{"compound": "rutile magnesium fluoride", "system": "tungsten interstitial", "method": "r2SCAN", "nearest-neighbor W-F distance (charge state +5) [angstrom]": 1.89, "nearest-neighbor W-F distance (charge state +4) [angstrom]": 1.97, "nearest-neighbor W-F distance (charge state +3) [angstrom]": 2.02, "nearest-neighbor W-F distance (charge state +2) [angstrom]": 2.08, "nearest-neighbor W-F distance (charge state +1) [angstrom]": 2.14, "nearest-neighbor W-F distance (charge state 0) [angstrom]": 2.13}